{"formula": "Ni2 Si3", "sg": "P63/mmc", "case": "neutral Si vacancy (6-fold site), supercell size: 40 atoms, chemical potential limit: Si-rich", "xc": "LDA", "remark": "doubtful: it includes the strain energy of another functional's geometry", "formation energy E_f [eV]": 2.78}
{"formula": "Hf2 Ir1(100) surface", "sg": "I4/mmm", "case": "6.5 Å thick film", "xc": "SG4", "calculated electronic band gap [eV]": 0.00}
{"formula": "TiFePt2", "sg": "P4/mmm", "case": "Ni substituting for Fe, 1 in 8", "xc": "optB88-vdW", "remark": "doubtful: it includes the strain energy of another functional's geometry", "ΔE_sub [eV]": -0.16}
{"formula": "As1 Ga3 P1 Sb1", "sg": "P3m1", "case": "neutral P-on-Ga antisite defect (next to 3 As and 1 P), supercell size: 36 atoms", "xc": "r²SCAN+D3(BJ)-ATM", "remark": "doubtful", "total spin magnetic moment of the cell [Bohr magnetons]": 0.125, "largest local magnetic moment (spin contribution) [Bohr magnetons]": 0.019}
{"formula": "Ca1 In3", "sg": "P63/mmc", "case": "neutral B interstitial, supercell size: 24 atoms, chemical potential limit: Ca-rich", "xc": "PBEsol", "formation energy E_f [eV]": 2.05}
{"formula": "Ca1 Ge6 Mn4", "sg": "I-42m", "xc": "r²SCAN", "electronic DOS in a window of about ±0.4 eV centered on the Fermi energy [states/eV per atom]": 0.514, "spin polarization near the Fermi level [%]": -31.79, "largest local magnetic moment (spin contribution) [Bohr magnetons]": 2.340}
{"formula": "zinc cyanamide (ZnCN2)", "sg": "R-3m", "xc": "PBEsol", "bulk modulus B_0 [GPa]": 124}
{"formula": "ordered HfPt2Se4Te0.5S1.5", "sg": "P1", "xc": "rev-vdW-DF2", "remark": "doubtful: the cell and its end members may not have kept one structure", "energy of mixing ΔE_mix (reference states: HfPt2Se4Te2 and HfPt2Se4S2, both in space group Cm) [meV per atom]": 33.50}